First-principles data

- Zr11NbSn6 [P-31m], (10-10) surface: DFT-r2SCAN specific surface energy 1.33 J m⁻²
- KBa7V4O16TeI [Cm], (001) surface: DFT-r2SCAN specific surface energy 0.10 J m⁻²
- TiTaAl2 [I4/mmm], (100) surface: DFT-r2SCAN specific surface energy 1.99 J m⁻²
- CoSc2SbI2 [P3m1], (10-14) surface, non-spin-polarized: r²SCAN+rVV10 (remark: may be polar) specific surface energy 0.64 J m⁻²
- NiRhAl2 [Fm-3m], (110) surface, no spin: DFT-PBEsol specific surface energy 1.73 J m⁻²
- CsPt2Si2 [Fmmm], (001) surface: DFT-r2SCAN specific surface energy 0.30 J m⁻²
- HfSe3 [P21/m], (10-3) surface: r²SCAN+rVV10 specific surface energy 0.33 J m⁻²
- MgPt4Sn7 [P-43m], (211) surface: DFT-r2SCAN specific surface energy 0.89 J m⁻²
- Mn4Po3Se [I-42m], (111) surface, non-spin-polarized: DFT-r2SCAN (remark: may be polar) specific surface energy 0.39 J m⁻²
- Cs12(HF)(SH)6(SeH)4Te [Pm], (032) surface: r²SCAN+rVV10 specific surface energy 0.25 J m⁻²
- Zn2Be3Te5 [P21], (10-2) surface: DFT-r2SCAN specific surface energy 0.34 J m⁻²
- InGa3Sb3As [Pmn21], (010) surface: DFT-r2SCAN specific surface energy 0.46 J m⁻²
- TiNbGaGe3 [C2], (13-1) surface: DFT-r2SCAN specific surface energy 1.58 J m⁻²
- BiTe2 [P-3m1], (0001) surface: DFT-r2SCAN specific surface energy 0.14 J m⁻²
- Na7Li [Fm-3m], (111) surface: DFT-r2SCAN specific surface energy 0.24 J m⁻²
- HfGa [Cmcm], (101) surface: DFT-PBEsol specific surface energy 1.85 J m⁻²